Computed values

Sc₆SnSe₅ in C2/m; r²SCAN; electronic density of states near the Fermi level (within about 0.4 eV): 0.545 states/eV per atom
Na₂Li₂NpO₅ in Cm, lead substituting for sodium (site 1 of 2), 1/8 substitution; LDA+U; M_tot per cell: 5 μB; maximum spin magnetic moment on a single atom: 1.689 μB
MgHfFe₄ in F-43m; GGA-PBEsol; a: 6.810 Å
Mg₂Hf₂Zr in I4/mmm, neutral zirconium vacancy, supercell of 25 atoms; MS-B86bl; electronic density of states near the Fermi level (within about 0.4 eV): 0.842 states/eV per atom
SrCaMo₂O₈ in I-4m2, tungsten substituting for molybdenum (site 1 of 2), 1/8 substitution; GGA-PBEsol (remark: doubtful: two programs disagree under PBEsol); substitution energy E_sub: -0.58 eV
ScAsSe (001) surface in Pnma, 13.6 Å slab; HSE; computed E_gap: 0.63 eV
InGa₃P₃As in Cm; rMS-RPBEl; computed maximum bandgap in the neighbourhood of the Fermi energy: 1.328 eV; computed energy separation between the highest filled and lowest empty states: 1.328 eV
Pd₄BiAs₃ (100) surface in Imm2, 9.7 Å slab; BEEF-vdW (remark: doubtful: it includes the strain energy of another functional's geometry); γ_surf: 0.70 J/m2